Simulation summary

Task: estimate the PET-MAD-S 1.6 (machine-learned potential) result for PdAu (I41/amd) (on the lattice of AuCu) (remark: without LO-TO splitting).
Answer: ω_max(Γ) 217 cm⁻¹

Task: estimate the PET-OMat-S (machine-learned potential) result for ZnCa2SrBa (P4/mmm).
Answer: E_form -0.03 eV per atom